BaLaON [Pmc2_1] | r2SCAN | first-neighbor distance r(La–N) 2.37 Å | first-neighbor distance r(La–O) 2.38 Å | first-neighbor distance r(Ba–O) 2.61 Å
LuNiSi3 [Cmmm] | r2SCAN | first-neighbor distance r(Ni–Si) 2.21 Å | first-neighbor distance r(Lu–Si) 2.92 Å
C4H12N2O8P2Zn2 [P-1] | r²SCAN+rVV10 | first-neighbor distance r(N–H) 1.03 Å | first-neighbor distance r(H–C) 1.09 Å | first-neighbor distance r(P–O) 1.52 Å | first-neighbor distance r(Zn–O) 1.90 Å
Zr2NiCu3Al2 [P3m1] | r2SCAN | first-neighbor distance r(Ni–Al) 2.48 Å | first-neighbor distance r(Cu–Al) 2.50 Å | first-neighbor distance r(Zr–Ni) 2.60 Å | first-neighbor distance r(Zr–Cu) 2.64 Å
Ba2PbZrO6 [Fm-3m] | r2SCAN | first-neighbor distance r(Zr–O) 2.08 Å | first-neighbor distance r(Pb–O) 2.16 Å | first-neighbor distance r(Ba–O) 3.00 Å
Rb2Ga2Te3 [C2/m] | r²SCAN+rVV10 | nearest-neighbour Ga–Ga distance 2.44 Å | first-neighbor distance r(Ga–Te) 2.69 Å | first-neighbor distance r(Rb–Te) 3.52 Å
C14H20CoN18S2 [P-1] | r²SCAN+rVV10 | first-neighbor distance r(C–H) 1.07 Å | first-neighbor distance r(C–N) 1.18 Å | nearest-neighbour N–N distance 1.29 Å | first-neighbor distance r(C–S) 1.62 Å | first-neighbor distance r(Co–N) 2.05 Å
Nb3Sb3O13 [Cm] | r2SCAN | first-neighbor distance r(Nb–O) 1.87 Å | first-neighbor distance r(Sb–O) 1.94 Å
La2Ag3GaAl4 [P-4m2] | r2SCAN | first-neighbor distance r(Ag–Al) 2.55 Å | first-neighbor distance r(Ga–Al) 2.64 Å | first-neighbor distance r(La–Al) 3.35 Å
CuAg14Au [Amm2] | r2SCAN | nearest-neighbour Ag–Ag distance 2.84 Å | first-neighbor distance r(Cu–Ag) 2.85 Å | first-neighbor distance r(Ag–Au) 2.86 Å
Ba6MgPd [Amm2] | r2SCAN | first-neighbor distance r(Mg–Pd) 2.69 Å | first-neighbor distance r(Ba–Pd) 3.19 Å | first-neighbor distance r(Ba–Mg) 3.61 Å | nearest-neighbour Ba–Ba distance 4.02 Å
Cs2LiMoCl6 [R-3m] | r²SCAN+U+rVV10 | first-neighbor distance r(Mo–Cl) 2.47 Å | first-neighbor distance r(Li–Cl) 2.54 Å | first-neighbor distance r(Cs–Cl) 3.60 Å
BaZnIn3 [I-4m2] | r2SCAN | nearest-neighbour In–In distance 2.88 Å | first-neighbor distance r(Zn–In) 2.88 Å | first-neighbor distance r(Ba–In) 3.71 Å
Si2NCl5 [P2_1/c] | r²SCAN+rVV10 | first-neighbor distance r(Si–N) 1.70 Å | first-neighbor distance r(Si–Cl) 2.02 Å
Pd4Cu3Ag2 [C2/m] | r2SCAN | nearest-neighbour Cu–Cu distance 2.53 Å | first-neighbor distance r(Pd–Cu) 2.63 Å | first-neighbor distance r(Cu–Ag) 2.69 Å
BaRhIn3 [Cmmm] | r2SCAN | first-neighbor distance r(Rh–In) 2.61 Å | first-neighbor distance r(Ba–Rh) 3.47 Å
Cs2Ti(IO3)6 [R-3] | r2SCAN | first-neighbor distance r(I–O) 1.80 Å | first-neighbor distance r(Ti–O) 1.95 Å | first-neighbor distance r(Cs–O) 3.11 Å
TlInBr3 [P2_1/c] | r²SCAN+rVV10 | first-neighbor distance r(In–Br) 2.56 Å | first-neighbor distance r(Tl–Br) 3.23 Å
HgIn2NpI6 [R3] | r²SCAN+U | first-neighbor distance r(Np–I) 3.00 Å | first-neighbor distance r(In–I) 3.44 Å | first-neighbor distance r(Hg–In) 3.50 Å
PtAgAu [P3m1] | r2SCAN | nearest-neighbour Ag–Ag distance 2.83 Å | nearest-neighbour Au–Au distance 2.83 Å | nearest-neighbour Pt–Pt distance 2.83 Å
Ce4Pd12Sn25 [Im-3] | r2SCAN | first-neighbor distance r(Pd–Sn) 2.64 Å | nearest-neighbour Sn–Sn distance 2.98 Å | first-neighbor distance r(Ce–Pd) 3.37 Å
MnPuO4(OH)2 [Cm] | r2SCAN | first-neighbor distance r(O–H) 1.01 Å | first-neighbor distance r(Mn–O) 1.82 Å | first-neighbor distance r(Pu–O) 1.90 Å
RbRa2IO6 [R-3] | r2SCAN | first-neighbor distance r(I–O) 1.89 Å | first-neighbor distance r(Rb–O) 2.66 Å | first-neighbor distance r(Ra–O) 2.83 Å
AuSbCl6 [P-1] | r²SCAN+rVV10 | first-neighbor distance r(Au–Cl) 2.31 Å | first-neighbor distance r(Sb–Cl) 2.37 Å